First-principles data

Within MACE-MPA-0+D3(BJ) (machine-learned potential), LiYSe2 in I41/amd (at the lattice parameters of LiYS2) is found to have a minimum optical phonon frequency ω_min at the Γ point (imaginary modes negative) of 70.28 cm⁻¹.